DFT results

* CdGeZn2Sn2O8 in C2/m: optB88-vdW (remark: doubtful: the cell and its end members may not have kept one structure) ΔH_mix relative to CdZnSnO₄ (Imma) and GeZnSnO₄ (Imma) -7.919 meV atom⁻¹